First-principles data

compound & space group & system & theory & remark & result \\
\hline
Ca$_{3}$Ti$_{2}$O$_{7}$ & No. 36 & Al dopant on a Ti site, in the growth that favours it most & r2SCAN with HSE06 band edges & - & formation energy with Fermi level at valence band top (charge 0) 1.28 eV \\
Ni$_{2}$Rh$_{4}$Pt$_{3}$ & No. 12 & - & r2SCAN + spin-orbit coupling & - & magnetic anisotropy constant 1.35 MJ/m³; magnetic anisotropy energy 0.17 meV per magnetic atom; magnetic anisotropy field 6.3 T; magnetic hardness parameter 2.40; bound on the energy product 59 kJ/m³ \\
Cs$_{2}$NbAt$_{2}$Br$_{4}$ & No. 139 & - & r2SCAN+rVV10 & - & formation energy -1.36 eV/atom \\
Ge–GaSb$_{0.4375}$P$_{0.5625}$ heterointerface, pseudomorphic on GaAs(110) & - & - & HSE06 + spin-orbit coupling & this method failed a lab check: barrier for electrons & electron barrier from the first layer into the second 0.292 eV \\
BaZrO$_{3}$ & No. 167 & H interstitial, in the growth that favours it most & r2SCAN with HSE06 band edges & - & formation energy with Fermi level in mid gap 0.84 eV \\
RbTlFe$_{2}$I$_{8}$ & No. 12 & - & r2SCAN+U+rVV10 & - & sizes of spin moments (with spin-orbit coupling, Fe) 3.80 μB \\
Sr3Co4Sn4 & I-43m & - & r2SCAN + spin-orbit coupling & - & orbital moments (spins along [111], Sn) -0.002 μB; orbital moments (spins along [1 −1 0], Sn) 0.002 μB \\
quadruple perovskite NdCu3Fe4O12 & - & absolute temperature 300 K & r2SCAN+U & - & lattice thermal conductivity 11 W/(m K); lattice thermal conductivity in 100 nm grains 5.5 W/(m K); lattice thermal diffusivity 3.4 mm²/s \\
ordered BaSe$_{0.75}$S$_{0.25}$ & No. 166 & conduction electrons & HSE06 + spin-orbit coupling & - & Seebeck coefficient at 300 K (doping 1e+21 per cm³) -26 μV/K \\
AuIn$_{2}$Se$_{4}$ & No. 82 & Au-197 Mossbauer data & r2SCAN+rVV10 & - & quadrupole splitting (Au) -0.16 mm/s; field gradient Vzz (Au) -1.53 ×10²¹ V/m²; field gradient's asymmetry (Au) 0.00 \\
BiCr2TaO8 & Cmmm & - & r2SCAN + spin-orbit coupling & - & magnetic anisotropy constant 0.067 MJ/m³; magnetic anisotropy energy 0.029 meV per magnetic atom \\
V3Rh3Ir2 & Immm & - & r2SCAN + spin-orbit coupling & - & orbital moments (spins along c, Ir) 0.009 μB; orbital moments (spins along b, Ir) 0.021 μB \\
Ti$_{5}$VIr$_{2}$ & No. 115 & - & r2SCAN + spin-orbit coupling & - & orbital moments (spins along a, V) -0.015 μB \\
ordered CuAlSe$_{0.5}$S$_{1.5}$ & No. 5 & Cr dopant on a Cu site & DD-RSH-CAM & - & transition level below conduction band (0/-1) 0.12 eV \\
Ti$_{3}$VC$_{4}$ & No. 65 & - & r²SCAN & - & rms displacement at 298 K (C, a) 0.057 Å; rms displacement at 298 K (C, b) 0.057 Å; rms displacement at 298 K (C, c) 0.057 Å \\
BaCrOsO$_{6}$ & No. 149 & - & r2SCAN shifted to the HSE06 gap & - & refractive index at 589 nm 1.41 \\
Mg$_{4}$TiN$_{4}$ & No. 2 & O dopant on a N site, site 2i at 0.34 0.32 0.53 & r2SCAN with HSE06 band edges & further charges may be stable & transition level above valence band (+1/0) 2.74 eV \\
TlAg$_{2}$SnBr$_{8}$ & No. 2 & - & r2SCAN+rVV10 shifted to the HSE06 gap & - & direct absorption at 589 nm 5.7 per μm \\
V$_{9}$Mo$_{2}$ & No. 12 & - & r²SCAN & - & elastic constant (C15) 20.4 GPa; elastic constant (C25) -30.4 GPa \\
La$_{3}$BO$_{3}$N$_{2}$ & No. 62 & - & r²SCAN & - & hole polaron mass 3.7 m_e \\
La5Ir2Au & I4/mcm & 193Ir Mössbauer spectrum & r²SCAN & - & quadrupole splitting (Ir) -1.81 mm/s; field gradient Vzz (Ir) -10.8 ×10²¹ V/m²; field gradient's asymmetry (Ir) 0.75 \\
BaMg$_{4}$Ag$_{2}$Au & No. 166 & - & r²SCAN & - & field gradient Vzz (Ag) -1.64 ×10²¹ V/m² \\
CrSnF$_{4}$ & No. 15 & - & r2SCAN + spin-orbit coupling & - & orbital moments (spins along [1 0 −0.17], Cr) -0.012 μB \\
SrIr2Al5 & Immm & - & r²SCAN & - & field gradient Vzz (Ir) 4.03 ×10²¹ V/m²; field gradient's asymmetry (Ir) 0.66 \\
Co$_{3}$Ir$_{2}$ & No. 12 & - & r2SCAN + spin-orbit coupling & - & magnetic anisotropy constant 0.69 MJ/m³; magnetic anisotropy energy 0.090 meV per magnetic atom; magnetic anisotropy field 1.3 T; magnetic hardness parameter 0.70; bound on the energy product 352 kJ/m³ \\
SrCaGe & No. 62 & - & r2SCAN + spin-orbit coupling & The undoped crystal's own electrons and holes change the coefficient by 10 μV/K or more up to 10¹⁸ per cm³ at 600 K and up to 10¹⁹ at 900 K, and the second set's often at heavier doping and lower temperature too. Those values, of which some even have their sign reversed, hang on the gap, and on giving electrons and holes the same relaxation time. r2SCAN usually makes a gap too narrow & undoped Seebeck coefficient (a, 900 K) 20 μV/K \\
alpha-Cu$_{2}$P$_{2}$O$_{7}$ & - & at 300 K & r²SCAN & - & frequency below which heat is carried in 100 nm grains (50%) 96 cm-1; frequency below which heat is carried in 100 nm grains (90%) 275 cm-1 \\
a-LaAlO$_{3}$ & - & Au interstitial, mean over sites & HSE & this method failed its lab check; a learned potential made the glass; only 2 of 6 sites gave a value & effective correlation energy U (charge +2) -0.18 eV \\
La5Mg2Ru3 & I213 & - & r²SCAN & - & elastic constant (C12) 45.1 GPa; elastic constant (C44) 6.0 GPa \\
CaAuSi & No. 62 & Au-197 Mossbauer data & r²SCAN & - & quadrupole splitting (Au) 1.94 mm/s; field gradient Vzz (Au) 18.1 ×10²¹ V/m²; field gradient's asymmetry (Au) 0.22 \\
HoCu3Fe4O12 & Im-3 & at 300 K & r2SCAN+U & - & four phonon percent of heat carrying phonons scattering 13; tunnelling percent of conductivity 27 \\
Nd$_{2}$GeO$_{5}$ & No. 14 & neutral Ge-site vacancy, Ge-rich & r²SCAN & - & unrelaxed formation energy 11.50 eV; change of net moment without 4f moments 2 μB \\